Calculated properties

compound, symmetry, theory, result
hexagonal Hf2V2C3As, "P63/mmc, #194", PBEsol, theoretical density 9.93 g/cm^3; signed distance to the hull of all other phases (positive above) 63 meV per atom; DOS at the Fermi level 0.57 per eV per atom
monoclinic ZnGe2S2Br2, "Pm, #6", r2SCAN, theoretical density 3.84 g/cm^3; signed distance to the hull of all other phases (positive above) 68 meV per atom; E_coh per atom 3.08 eV per atom